DFT results

Calculations on AuIn2 [Fm-3m] with DFT (r2SCAN) yield a vibrational Helmholtz free energy at 50 K of 16 meV atom⁻¹, a vibrational Helmholtz free energy at 100 K of 8 meV atom⁻¹, a vibrational Helmholtz free energy at 200 K of -24 meV atom⁻¹, a vibrational Helmholtz free energy at 298 K of -67 meV atom⁻¹, a vibrational Helmholtz free energy at 600 K of -244 meV atom⁻¹ and a vibrational Helmholtz free energy at 1000 K of -540 meV atom⁻¹.

Calculations on AgCaSb [Pnma] with DFT (r2SCAN) yield a vibrational Helmholtz free energy at 50 K of 20 meV atom⁻¹, a vibrational Helmholtz free energy at 100 K of 13 meV atom⁻¹, a vibrational Helmholtz free energy at 200 K of -15 meV atom⁻¹, a vibrational Helmholtz free energy at 298 K of -54 meV atom⁻¹, a vibrational Helmholtz free energy at 600 K of -219 meV atom⁻¹ and a vibrational Helmholtz free energy at 1000 K of -498 meV atom⁻¹.